As measured, CaO2 (I4/mmm) has a formation enthalpy of -157.5 kcal/mol. calcium peroxide (CaO2) (Pa-3) was studied in DFT-r2SCAN, where its E_form equals -2.14 eV/atom.
Within DFT-HSE06, AgPbSeF (P4/nmm) is found to have an E_form of -1.10 eV/atom.
the Zr-Ru-Ga compound Zr2RuGa3 (P63/mmc) was studied in vdW-DF3-opt2 (remark: doubtful: it includes the strain energy of another functional's geometry), where its E_form equals -0.58 eV/atom.
TaSn2PtSe8 (Pm) was studied in r2SCAN+D3(BJ), where its E_form equals -0.52 eV/atom.
Cu2HgSiS4 (Pmn21) was studied in PET-MAD-S 1.6+D3(BJ) (machine-learned potential), where its E_form equals -0.55 eV/atom.
the Fe-Co-Pd-Ni compound Fe7Co5PdNi (P4mm) was studied in vdW-DF2 (remark: doubtful: it includes the strain energy of another functional's geometry), where its E_form equals 0.05 eV/atom.
SrLaIr2Ge4 (strontium lanthanum iridium germanide) (Amm2) was studied in PET-OMAD-S (machine-learned potential), where its E_form equals -0.72 eV/atom.
Within DFT-HSE06, Li2RaSnSe4 (lithium radium tin selenide) (I-42m) is found to have an E_form of -1.29 eV/atom.
Ag6SiSO8 (I41/amd) was studied in MACE-MPA-0 (machine-learned potential), where its E_form equals -1.08 eV/atom.
MgZrSe2 (magnesium zirconium selenide) (P63/mmc) was studied in DFT-r2SCAN, where its E_form equals -1.43 eV/atom.
Within DFT-PBEsol, Sc5SiSeS3 (Cm) is found to have an E_form of -1.72 eV/atom.
HgZn4Se3STe (Pm) was studied in optB88-vdW (remark: doubtful: it includes the strain energy of another functional's geometry), where its E_form equals -0.58 eV/atom.
Within DFT-r2SCAN, Hf2IrSi2 (hafnium iridium silicide) (P4/mbm) is found to have an E_form of -1.04 eV/atom.
the Ta-Pd-Al compound TaPd5Al4 (P4/mmm) was studied in DFT-PBEsol, where its E_form equals -0.77 eV/atom.
the La-Co-Ni-Bi compound La9CoNi2Bi3 (P-3m1) was studied in DFT-PBEsol, where its E_form equals -0.45 eV/atom.
ScAgHfSe4 (scandium silver hafnium selenide) (Imma) was studied in DFT-HSE06, where its E_form equals -1.42 eV/atom.